DFT results

Calculations on rhombohedral PbLaSn$_{2}$O$_{6}$ in No. 155 with GGA-PBE yield a unit-cell edge length a of 5.955 Å, a lattice parameter c of 14.40 Å, a calculated density of 7.657 g/cm³ and an average nearest-neighbor distance of 2.217 Å.
Calculations on monoclinic Y$_{2}$Sc$_{3}$N$_{5}$ in No. 12 with GGA-PBE yield a unit-cell edge length a of 10.97 Å, a b-axis lattice constant of 3.316 Å, a lattice parameter c of 8.131 Å, a calculated density of 4.941 g/cm³, an average nearest-neighbor distance of 2.265 Å and a conventional-cell β of 119.6 deg.
Calculations on monoclinic ordered Si$_{0.5}$Sn$_{0.5}$ in No. 8 (biaxially strained by -1% in the (010) plane) with GGA-PBEsol yield a unit-cell edge length a of 13.97 Å, a b-axis lattice constant of 4.237 Å, a lattice parameter c of 7.246 Å, a calculated density of 4.614 g/cm³, an average nearest-neighbor distance of 2.499 Å and a shortest Si–neighbor distance in the first coordination shell of 2.391 Å.
With GGA-PBE, we obtain for monoclinic ordered GaP$_{0.625}$As$_{0.375}$ in No. 6 a unit-cell edge length a of 6.493 Å, a b-axis lattice constant of 7.891 Å, a lattice parameter c of 6.827 Å, a calculated density of 4.450 g/cm³, an average nearest-neighbor distance of 2.399 Å and a conventional-cell β of 90.00 deg.
Calculations on monoclinic Y$_{4}$Sc$_{3}$InN$_{8}$ in No. 10 (+1% strain applied along the [001] axis) with GGA-PBEsol yield a unit-cell edge length a of 5.718 Å, a b-axis lattice constant of 3.319 Å, a lattice parameter c of 11.10 Å, a calculated density of 5.732 g/cm³, an average nearest-neighbor distance of 2.314 Å and a shortest N–neighbor distance in the first coordination shell of 2.268 Å.
Calculations on orthorhombic CaLaVO$_{4}$ in No. 39 with PBE+U yield a unit-cell edge length a of 5.692 Å, a b-axis lattice constant of 5.489 Å and a lattice parameter c of 12.11 Å.
With GGA-PBE, we obtain for orthorhombic Lu$_{2}$Co$_{3}$Si$_{5}$ in No. 72 a unit-cell edge length a of 9.429 Å, a b-axis lattice constant of 11.24 Å, a lattice parameter c of 5.440 Å, a calculated density of 7.687 g/cm³ and an average nearest-neighbor distance of 2.380 Å.
Calculations on tetragonal ordered Hf$_{0.25}$Ti$_{0.75}$O$_{2}$ in No. 115 with GGA-PBE yield a unit-cell edge length a of 3.859 Å, a lattice parameter c of 9.927 Å, a calculated density of 5.057 g/cm³, an average nearest-neighbor distance of 1.980 Å, a shortest Ti–neighbor distance in the first coordination shell of 1.967 Å and a maximum distance from Ti to its first-shell neighbors of 2.012 Å.